Simulation summary

Q: What does MACE-MPA-0 (machine-learned potential) give for hexagonal Ni5Al intermetallic (P-62m)?
A: The formation energy is -0.25 eV per atom.

Q: What does DFT (PBEsol) give for a thin (100)-oriented layer of ScGeTe (about 10 Å thick (on the ordered crystal's own axes), with Se for the outermost Te)?
A: The calculated band gap is 0.00 eV.

Q: What does HSE06 hybrid DFT give for the (11-20) face of trigonal InBP2 (P3m1) (9.0 Å film)?
A: The ionization energy is 5.14 eV.

Q: What does HSE06 hybrid DFT give for Bi at the Te position (next to 3 Ag and 1 Te) in triclinic Ag2Te2S (P-1) (1 in 12)?
A: The substitution energy is 0.34 eV.

Q: What does DFT (PBEsol) give for LuMnRuSi2 (I-4m2)?
A: The bulk modulus is 161 GPa.

Task: estimate the BEEF-vdW result for a neutral native Sc interstitial in trigonal Sc3Pt2Sn3 intermetallic (P31m) (24-atom cell, from the pure elements) (remark: doubtful: it includes the strain energy of another functional's geometry).
Answer: formation energy 1.48 eV

Q: What does v2-sregTM give for NbTe2 (P-6m2)?
A: The density of states within about 0.4 eV of the Fermi level is 0.774 states/eV per atom.

Q: What does r²SCAN+SOC give for monoclinic ordered Sn0.1875Ge0.4375Si0.375 (Cm)?
A: The density of states within about 0.4 eV of the Fermi level is 0.048 states/eV per atom.

Task: estimate the PBEsol+DMFT result for Li at the Nb position in cubic perovskite BaNbO3 (Pm-3m) (1 in 8).
Answer: largest lasting moment of a d shell in the paramagnet 0.183 μB and largest instantaneous moment of a d shell 1.434 μB

Task: estimate the HISS result for triclinic Sr2Cd11C13N26 (P-1) (far pair).
Answer: calculated widest gap near the Fermi level 4.300 eV and calculated gap between filled and empty levels 4.300 eV

Q: What does r2SCAN meta-GGA give for Se at the Sb position in cubic CsK2Sb (1 in 8)?
A: The lattice constant a is 8.623 Å, the mean distance from the doped site to its 8 nearest neighbours is 3.688 Å and the change in volume per atom is -0.765 %.

Task: estimate the HSE06+D3 result for a two-dimensional structure of trigonal Na2H6PtO6 (P-3) (2 layers).
Answer: electron affinity 1.08 eV

Q: What does r2SCAN meta-GGA give for the (100) face of tetragonal RaPo3 (P4/mbm) (16.5 Å film)?
A: The surface energy is 0.25 J/m².

Task: estimate the r2SCAN meta-GGA result for a neutral C monovacancy (site 1 of 2) in rhombohedral Ge6C (R3m) (42-atom cell).
Answer: mean outward shift of the defect site's first shell of neighbours -1.314 Å and largest shift of a host atom 1.314 Å

Q: What does BLYP give for the (101) face of tetragonal Rh4CoAl5 intermetallic (P4/mmm) (11.6 Å film)?
A: The magnetic moment is 0.00 μB per atom.

Task: estimate the vdW-DF-C09 result for monoclinic lead aluminum titanium oxide (PbAl2TiO6) (C2/c) (remark: doubtful: it includes the strain energy of another functional's geometry).
Answer: formation energy -2.77 eV per atom

Q: What does r²SCAN+rVV10 give for trigonal Nb3TeCl7 (P-3m1)?
A: The hole mass (harmonic mean over directions) is 2.316 m_e.

Q: What does MACE-MPA-0 (machine-learned potential) give for a neutral Ge-on-Si antisite (site 1 of 5) in Ru8GeSi7 (P4/mmm) (32-atom cell, from the pure elements)?
A: The formation energy is 0.89 eV.

Q: What does rVV10 give for As at the Hg position in trigonal mercury oxide (HgO) (P3_221) (1 in 12)?
A: The substitution energy is -0.90 eV.

Q: What does TPSS give for Y6TaO12 (R-3) (remark: doubtful: it includes the strain energy of another functional's geometry)?
A: The formation energy is -3.45 eV per atom.

Task: estimate the SCAN+rVV10 result for Si at the Al position (site 1 of 4) in trigonal SrLa3Al8 intermetallic (P3m1) (1 in 24).
Answer: density of states within about 0.4 eV of the Fermi level 0.558 states/eV per atom

Task: estimate the HSE06 hybrid DFT result for the (100) face of tetragonal FeCoNi3 intermetallic (I4mm) (4.9 Å film).
Answer: calculated band gap 0.00 eV

Q: What does SevenNet-0 (machine-learned potential) give for cubic yttrium aluminum oxide (Y6Al2O) (Fm-3m)?
A: The bulk modulus is 53 GPa.

Task: estimate the DFT (PBEsol) result for the (110) surface of Ti4CoZn3 (P4/mmm) (10.7 Å film).
Answer: mean distance to the nearest neighbour 2.583 Å, distance between the film's outermost nuclei 8.710 Å and shortest distance between two atoms 2.359 Å

Q: What does HSE06 hybrid DFT give for triclinic ordered Cd0.5Zn0.5Te (P1)?
A: The calculated widest gap near the Fermi level is 1.776 eV and the calculated gap between filled and empty levels is 1.776 eV.

Task: estimate the DFT (PBEsol) result for a neutral Zr monovacancy in tetragonal Sc3ZrSn2 intermetallic (P-4m2) (24-atom cell, from the pure elements).
Answer: formation energy 1.63 eV

Q: What does BEEF-vdW give for Pb at the Si position (9-fold site) in tetragonal Ta5Si3 (16.7% Pb)?
A: The density of states within about 0.4 eV of the Fermi level is 0.400 states/eV per atom.

Q: What does r2SCAN meta-GGA give for Ca at the Sr position (4-fold site) in tetragonal Sr2CuInO3S (P4/nmm) (1 in 8)?
A: The lattice constant a is 4.091 Å, the lattice constant c is 15.43 Å, the mean distance from the doped site to its 4 nearest neighbours is 2.413 Å and the change in volume per atom is -1.016 %.

Task: estimate the N12 result for Ge at the In position in tetragonal Mg2HfIn intermetallic (P4/mmm) (1 in 8).
Answer: density of states within about 0.4 eV of the Fermi level 0.423 states/eV per atom

Q: What does SevenNet-l3i5 (machine-learned potential) give for neutral antisite Cu on the Ni sublattice in tetragonal NiCu4 intermetallic (I4/mmm) (25-atom cell, Ni-rich)?
A: The formation energy is 0.07 eV.

Q: What does MS0 give for tetragonal ordered In0.25Ga0.25Al0.5P (I-42m)?
A: The calculated widest gap near the Fermi level is 2.171 eV and the calculated gap between filled and empty levels is 2.171 eV.

Q: What does DFT (PBEsol) give for Ag substituting for Sb in Hf4SbAs2P (P-6m2) (1 in 4)?
A: The density of states within about 0.4 eV of the Fermi level is 0.361 states/eV per atom.